{"compound": "silicon", "system": "pair made of a substitutional Sn impurity and a substitutional Te impurity, energetically preferred configuration in each charge state", "method": "HSE", "(+1/0) charge transition level above the VBM at -1.5% hydrostatic volume change [eV]": 1.008, "(+1/0) charge transition level above the VBM at +1.5% hydrostatic volume change [eV]": 1.046, "thermodynamic transition level +1/0 above the valence band edge for -2% biaxial strain on (001), in the most stable defect orientation [eV]": 0.864, "(+1/0) charge transition level above the VBM at -1% strain under uniaxial stress along [110], most favorable defect orientation [eV]": 0.932, "(+1/0) charge transition level above the VBM at +1% strain under uniaxial stress along [110], most favorable defect orientation [eV]": 0.972}
{"compound": "reconstructed clean β-Si3N4(0001) surface after adsorption of 4.7 HF molecules per nm²", "system": "removal of one surface atom as NH3(g), surface area of 1.50 nm² per cell", "method": "rev-vdW-DF2//r²SCAN+rVV10", "remark": "not checked against measurements; a rebuilt layer, which a real surface needn't reach; an upper bound", "minimum removal energy over the sites sampled, any ligands coming from the surface [eV]": 5.45}
{"compound": "molybdenum monocarbide", "space_group": "P-6m2", "system": "Mn diffusion by exchange with a vacancy, substitutional on the Mo site, paired with V_Mo", "method": "optB86b-vdW on r²SCAN geometries", "remark": "not checked against measurements", "solute–vacancy binding energy (positive = attractive) [eV]": 0.11}
{"compound": "Al(CH3)3 adsorbed on Al-terminated γ-TiAl(110) precovered with 3.7 CH3CH(CH3)O per nm²", "system": "in-plane cell area 1.37 nm²", "method": "r²SCAN+rVV10//rev-vdW-DF2", "remark": "the search may have missed a lower arrangement of the layer; the slab's lower magnetic state isn't used; a rough estimate, and no saddle", "adlayer penetration energy, referenced to the gas-phase molecule [eV]": -0.02}
{"compound": "O on N's site with added H near the interface of Si3N4 on the polar faces of Al0.25Ga0.75N", "system": "interface 1: metal-face Al0.25Ga0.75N(0001)/Si3N4, 4.1 Å into Al0.25Ga0.75N", "method": "HSE", "remark": "one site in one model; the passivant doesn't stay bonded at the defect; not checked against measurements", "binding energy of H relative to a free H atom (positive if bound), charge state 0 before and after binding [eV]": 2.30, "energy cost of removing the bound H as a free atom with EF at the conduction band edge of Al0.25Ga0.75N [eV]": 2.15}
{"compound": "gaseous GaH(NMe2)", "system": "name: (dimethylamido)hydridogallium", "method": "binary-encounter-Bethe (BEB) theory on G0W0 levels//ωB97X-D3(BJ)", "remark": "not checked against measurements", "total ionisation cross section σ_ion for 8 eV electrons [Å²]": 0.0191, "total ionisation cross section σ_ion for 10 eV electrons [Å²]": 0.541, "total ionisation cross section σ_ion for 12 eV electrons [Å²]": 1.18, "total ionisation cross section σ_ion for 15 eV electrons [Å²]": 2.45, "total ionisation cross section σ_ion for 20 eV electrons [Å²]": 5.15, "total ionisation cross section σ_ion for 30 eV electrons [Å²]": 8.89}
{"compound": "ordered Ga0.75Al0.25P", "space_group": "P-43m", "system": "substitutional H impurity at the P site, ordered alloy", "method": "r²SCAN with HSE06 band edges", "remark": "a charge may not be stable", "(0/−1) defect level above the top of the valence band [eV]": 1.65, "(0/−1) defect level below the bottom of the conduction band [eV]": 0.64, "(−1/−2) defect level above the top of the valence band [eV]": 1.80, "(−1/−2) defect level below the bottom of the conduction band [eV]": 0.49}
{"compound": "amorphous Ga-Zn oxide (Ga:Zn = 1:2)", "system": "O atom (neighbours Zn at 1.92 Å (which has 4 O), Zn at 1.93 Å (4 O), Zn at 2.02 Å (3 O), Zn at 2.06 Å (5 O); 3.53 Å from the defect) at an O vacancy (charge 0; the missing O was bonded to 1 Ga and 3 Zn; nearest metals Zn at 1.7 Å, Zn at 1.8 Å, Zn at 1.9 Å, Ga at 3.0 Å and Zn at 3.2 Å)", "method": "HSE06 ΔSCF on r²SCAN geometries", "remark": "not checked against measurements; a learned potential made the glass; includes a lasting rearrangement of the glass", "O 1s binding energy relative to the average for oxygen in the defect-free film [eV]": -0.82}